[vdW-DF2] InSiTe3 (space group P-31m), sheet, 2 layers: cleavage energy = 0.23 J/m²
[HSE06+D3] ZrS2 (space group R-3m), sheet, 2 layers: cleavage energy = 0.25 J/m²
[DFT (LDA)] TaTe3 (space group P21/m), 2D slab, 2L: cleavage energy = 0.40 J/m²
[r2SCAN+D3(BJ)] BiNO4 (space group Aem2), 2D slab, 1 layer thick: cleavage energy = 0.26 J/m²
[r2SCAN+D3(BJ)] HgPtCl6 (space group C2/m), 2D slab, 3L: cleavage energy = 0.26 J/m²
[DFT (LDA)] TlGeF2Br (space group P21/m), sheet, 3 layers (remark: doubtful: differences from other cells or methods may come from unequal k-meshes, smearings or other settings): cleavage energy = 0.32 J/m²
[r2SCAN+D3(BJ)] Ga4Se3S (space group Cm), 2D slab, 2L: cleavage energy = 0.27 J/m²
[rVV10] Hf3Se4Te2 (space group C2/m), 2D slab, 1 layer thick: cleavage energy = 0.38 J/m²
[rVV10] RhPCl2 (space group P3m1), sheet, 3 layers: cleavage energy = 0.40 J/m²
[rVV10] TaMo2S6 (space group Cm), 2D slab, 1 layer thick: cleavage energy = 0.49 J/m²
[r2SCAN+D3(BJ)] Hf2SeTe3 (space group Pm), sheet, 3 layers: cleavage energy = 0.36 J/m²
[r2SCAN+D3(BJ)] Mo4ReS8Se2 (space group Cm), sheet, 1 layer: cleavage energy = 0.45 J/m²
[rVV10] WSSe (space group Pmma), 2D slab, 4L: cleavage energy = 0.49 J/m²
[HSE06+D3] Al2Te5 (space group C2/m), 2D slab, 1 layer thick: cleavage energy = 0.19 J/m²
[rVV10] GaCl (space group C2/m), 2D slab, 3L: cleavage energy = 0.28 J/m²
[PET-OMAD-S+D3(BJ) (machine-learned potential)] Pd2Se3 (space group Cmcm), 2D slab, 1 layer thick: cleavage energy = 0.70 J/m²